According to HSE06 ΔSCF on r2SCAN+rVV10 geometries, a surface Hf atom (bonded to 6 O, and to N of the adsorbate; 1.5 Å below the adsorbate-free surface's top heavy atom) beside intact adsorbed SiMe3(NMe2) on hydroxylated monoclinic HfO2(-111), with 2.3 terminal OH and 2.3 bridging OH per nm² (coverage 0.76 per nm²) (remark: its lab check passed, but had no case like this; its calibration, in a metal, may not carry over; less sure for a transition metal in a compound) has a BE(Hf 4f7/2) relative to E_vac of the surface prior to adsorption (single-line experimental calibration) of 21.55 eV.